Calculated properties

reaction Ir(cod)(Cp)* → Ir(cyclo[CCHCHCHCH])(cod)* + H* on Ir(111) precovered with 5.6 CO per nm², 1.61 nm² cell, cod: 1,5-cyclooctadiene
functional: harmonic transition-state theory on r2SCAN+rVV10//rev-vdW-DF2
remark: the same calculation in rev-vdW-DF2 missed its lab check on clean surfaces' barriers; the barrier may be too low, as DFT didn't follow the whole path; may be too fast, as any rise to the separated fragments isn't counted
log₁₀ of the forward rate constant k_f (s⁻¹) at 200 °C: 13.0
log₁₀ of the forward rate constant k_f (s⁻¹) at 300 °C: 13.1
log₁₀ of the forward rate constant k_f (s⁻¹) at 400 °C: 13.1